r2SCAN meta-GGA run on orthorhombic Cr₃WV₂ (space group Cmmm) finished: Vzz at the V nucleus = 0.01 ×10²¹ V/m², Vzz at the W nucleus = -1.81 ×10²¹ V/m², electric field gradient asymmetry η at the tungsten nucleus = 0.28
r2SCAN meta-GGA run on hexagonal PdScSb (space group P6₃mc) finished: Vzz at the Sc nucleus = 1.04 ×10²¹ V/m², electric field gradient asymmetry η at the scandium nucleus = 0.00, unsigned quadrupole coupling constant (QCC) of Sc = 5.52 MHz, maximum scandium nuclear quadrupole resonance (NQR) frequency = 1.18 MHz, Vzz at the Pd nucleus = -1.64 ×10²¹ V/m², electric field gradient asymmetry η at the palladium nucleus = 0.00
r2SCAN+rVV10 run on monoclinic LaPb₂KBr₈ (space group P2/m) finished: Vzz at the K nucleus = 0.45 ×10²¹ V/m², electric field gradient asymmetry η at the potassium nucleus = 0.50, unsigned quadrupole coupling constant (QCC) of K = 0.662 MHz, maximum potassium nuclear quadrupole resonance (NQR) frequency = 0.344 MHz, Vzz at the Pb nucleus = -7.39 ×10²¹ V/m², electric field gradient asymmetry η at the lead nucleus = 0.48
r2SCAN meta-GGA run on MnRuAs2 (space group Pmn21) finished: Vzz at the Mn nucleus = -3.01 ×10²¹ V/m², electric field gradient asymmetry η at the manganese nucleus = 0.68, unsigned quadrupole coupling constant (QCC) of Mn = 24.0 MHz, maximum manganese nuclear quadrupole resonance (NQR) frequency = 6.70 MHz, Vzz at the Ru nucleus = 1.88 ×10²¹ V/m², electric field gradient asymmetry η at the ruthenium nucleus = 0.61
r2SCAN+U run on trigonal VNpKCl₆ (space group P3̄1c) finished: Vzz at the K nucleus = -0.58 ×10²¹ V/m², electric field gradient asymmetry η at the potassium nucleus = 0.00, unsigned quadrupole coupling constant (QCC) of K = 0.847 MHz, maximum potassium nuclear quadrupole resonance (NQR) frequency = 0.423 MHz, Vzz at the V nucleus = -0.39 ×10²¹ V/m², electric field gradient asymmetry η at the vanadium nucleus = 0.00
r2SCAN meta-GGA run on rhombohedral NbHf₄C₅ (space group R3̄m) finished: Vzz at the Nb nucleus = -3.00 ×10²¹ V/m², electric field gradient asymmetry η at the niobium nucleus = 0.00, unsigned quadrupole coupling constant (QCC) of Nb = 23.2 MHz, maximum niobium nuclear quadrupole resonance (NQR) frequency = 3.87 MHz
r2SCAN meta-GGA run on monoclinic Tl₂RbCs₃F₆ (space group C2/m) finished: Vzz at the Rb nucleus = 2.86 ×10²¹ V/m², electric field gradient asymmetry η at the rubidium nucleus = 0.30, unsigned quadrupole coupling constant (QCC) of Rb = 9.25 MHz, maximum rubidium nuclear quadrupole resonance (NQR) frequency = 4.69 MHz, Vzz at the Tl nucleus = 3.54 ×10²¹ V/m², electric field gradient asymmetry η at the thallium nucleus = 0.00
r2SCAN meta-GGA run on hexagonal Al₉FeCa (space group P6₃/mmc) finished: Vzz at the Ca nucleus = -0.90 ×10²¹ V/m², electric field gradient asymmetry η at the calcium nucleus = 0.00, unsigned quadrupole coupling constant (QCC) of Ca = 0.890 MHz, maximum calcium nuclear quadrupole resonance (NQR) frequency = 0.191 MHz, Vzz at the Fe nucleus = -1.28 ×10²¹ V/m², electric field gradient asymmetry η at the iron nucleus = 0.00